r²SCAN run on Sr3Ge2B6O16 (space group P-1), at 600 K finished: κph ∥ a = 2.1 W/mK, κph ∥ b = 1.4 W/mK, lattice thermal conductivity κl in the c direction = 2.5 W/mK
r²SCAN run on U2RhC2 (space group I4/mmm) finished: vibrational Helmholtz energy A_vib at 50 K = 44 meV atom⁻¹, vibrational Helmholtz energy A_vib at 100 K = 40 meV atom⁻¹, vibrational Helmholtz energy A_vib at 200 K = 23 meV atom⁻¹, vibrational Helmholtz energy A_vib at 298 K = -3 meV atom⁻¹, vibrational Helmholtz energy A_vib at 600 K = -124 meV atom⁻¹, vibrational Helmholtz energy A_vib at 1000 K = -341 meV atom⁻¹
r²SCAN and r²SCAN+rVV10 run on Ba2SiP2 (space group P2_1/c) finished: electronic part of the relative permittivity (εel) = 8.91, lattice contribution to the static dielectric constant = 7.17, index of refraction = 2.98, Δn = 0.310, reflectance R (hν < Eg) = 0.248, electronic polarisability = 25.0 Å³ per formula unit
r²SCAN+U and PBEsol+U run on Ba5Mo2O10 (space group Cc) finished: static εr = 24.6